Q: What does ωB97X-D3(BJ) give for gaseous BCl2(acac)⁻ (doublet, anion of: (acetylacetonato)dichloroborane)?
A: The Hirshfeld charge on B is 0.16 e, the minimum Hirshfeld atomic charge q(Cl) is -0.29 e, the highest q_Hirshfeld among the Cl atoms is -0.27 e, the q_Hirshfeld(acac) is -0.60 e, the Hirshfeld spin population ρ_spin(B) is 0.02 and the lowest Hirshfeld spin population on a single Cl atom is 0.00.

Task: estimate the r2SCAN+rVV10 result for the etch step (*Si)3SiF + H2O(g) → (*Si)2SiF(OH) + *SiH (H2O breaking the Si-Si back bond) on Si(111):F (1 F per top Si) (simulation box with 1.15 nm² in-plane area) (remark: its k-points omit Γ, so the gap may be too wide).
Answer: highest occupied level of the slab relative to the vacuum level before reaction -6.83 eV and LUMO level of the slab before the etch step (E_vac = 0) -5.53 eV

Q: What does LAK on r2SCAN geometries give for a Ga atom (neighbours O at 1.88, 1.91, 1.96 and 2.04 Å; H at 1.71 Å; nearest metal Ga at 2.89 Å; 1.71 Å from the defect) at an O vacancy holding one H (charge 0; as H on metal; the missing O was bonded to 3 Ga; nearest metals Ga at 1.7 Å, Ga at 1.9 Å, Ga at 2.1 Å, Ga at 3.4 Å and Ga at 3.5 Å) in amorphous oxide of Ga and Zn in the atomic ratio 5:1 (remark: a learned potential made the glass; it may ionize in a larger cell; this form is never the stable one in HSE06)?
A: The l = 0 component of the spin population in the atom's PAW augmentation sphere is 0.038 electrons, the α minus β p-electron population in the atom's PAW sphere is 0.047 electrons and the d contribution to the atomic spin moment inside the PAW sphere is 0.010 electrons.

Q: What does PBE0-D3(BJ)//ωB97X-D3(BJ) give for the appearance of F⁺ from gaseous RuF2Cl2 under electron impact (co-products: RuFCl2 + 2 e⁻) (remark: not checked against measurements; a ground state's spin is unsure)?
A: The 0 K thermochemical limit for the reaction is 20.52 eV.